Q: What does B2GP-PLYP-D3(BJ)//ωB97X-D3(BJ) give for the gas-phase dissociative electron attachment e⁻ + Ir(CO)3(NO) → Ir(CO)2(NO)⁻ + CO (remark: not checked against measurements; spin-contaminated)?
A: The thermochemical threshold energy at 0 K is -0.22 eV.

Q: What does PBE0-D3(BJ)//ωB97X-D3(BJ) give for the gas-phase ion-pair formation e⁻ + SiMe(NHMe) → SiMe⁻ + NHMe⁺ (rearranged) + e⁻ (remark: not checked against measurements)?
A: The thermochemical threshold energy at 0 K is 9.35 eV.

Q: What does ωB97M-V//ωB97X-D3(BJ) give for the gas-phase ion-pair formation e⁻ + SiCpH → SiH⁺ + Cp⁻ + e⁻ (remark: not checked against measurements)?
A: The thermochemical threshold energy at 0 K is 9.08 eV.

Task: estimate the ωB97M-V//ωB97X-D3(BJ) result for the gas-phase dissociative ionization e⁻ + PH2(vinyl) → PH2⁺ + C2H3 + 2 e⁻ (remark: not checked against measurements).
Answer: thermochemical threshold energy at 0 K 13.15 eV